DFT results

r²SCAN gives lithium calcium germanide (LiCaGe2) [Pnma] a ħω_p of 2.78 eV, a √⟨v_F²⟩ of 4.38 ×10⁵ m/s, a resistivity–mean free path product (ρλ) of 29.2 ×10⁻¹⁶ Ω m², a lowest free-carrier plasma energy of 2.05 eV, a maximum plasma frequency of 3.77 eV and a ρλ product along the best axis of 17.5 ×10⁻¹⁶ Ω m².
r2SCAN+U predicts that lithium copper neptunium oxide (LiCuNpO4) [Imma] has a mean Li Bader volume of 3.3 Å³, a mean Cu Bader volume of 12.2 Å³, a mean Np Bader volume of 14.8 Å³ and a mean O Bader volume of 14.7 Å³.
r²SCAN predicts that Hf3Ti2Al3 intermetallic [P63/mcm] has a Ti quadrupolar coupling magnitude of 11.7 MHz, a max. NQR freq. (Ti) of 2.52 MHz, a Vzz at the Al nucleus of 1.80 ×10²¹ V/m², an EFG asymmetry parameter η at the Al site of 0.25, an Al quadrupolar coupling magnitude of 6.38 MHz and a max. NQR freq. (Al) of 1.89 MHz.
r²SCAN gives vanadium telluride (V2Te9) [C2/c] an asymptotic Curie temperature of -367 K.
r²SCAN predicts that SrPdAl intermetallic [Pbcm] has a Pd quadrupolar coupling magnitude of 142 MHz, a max. NQR freq. (Pd) of 42.7 MHz, a Vzz at the Al nucleus of -2.21 ×10²¹ V/m², an EFG asymmetry parameter η at the Al site of 0.31, an Al quadrupolar coupling magnitude of 7.83 MHz and a max. NQR freq. (Al) of 2.31 MHz.
r²SCAN predicts that CoPd intermetallic [Cmmm] has a Re(ε) at 633 nm of -6.5 and an imaginary part of the relative permittivity at 633 nm of 24.
HSE gives rubidium cerium dysprosium sulfide (Rb2Ce2DyS6) [C2/m] (remark: 4f moments left out) a magnitude of the largest Ce magnetic moment within atomic spheres of 0.65 μ_B.
r²SCAN predicts that CeAgAs2 [P4/nmm] has a slope of ln(magnetic moment) vs. ln(volume) of 1.34 and a bulk modulus of 79.8 GPa.
r²SCAN predicts that NiPtAu2 [R3m] has a density of states at the Fermi level of 0.42 per eV per atom.
HSE predicts that Cl2IRbSn [P21/m] has a computed min. direct gap of 2.72 eV, a computed band gap including spin-orbit coupling of 2.60 eV and a computed minimum direct band gap with spin-orbit coupling of 2.60 eV.
HSE gives yttrium palladium sulfide (YPd3S4) [Pm-3n] a computed band gap of 0.00 eV.
r2SCAN+rVV10 predicts that Cs2LiScSb2 [Ibam] has a Vzz at the Cs nucleus of -1.08 ×10²¹ V/m², an EFG asymmetry parameter η at the Cs site of 0.60, a Cs quadrupolar coupling magnitude of 0.089 MHz, a max. NQR freq. (Cs) of 0.018 MHz, a Vzz at the Li nucleus of 0.084 ×10²¹ V/m² and an EFG asymmetry parameter η at the Li site of 0.62.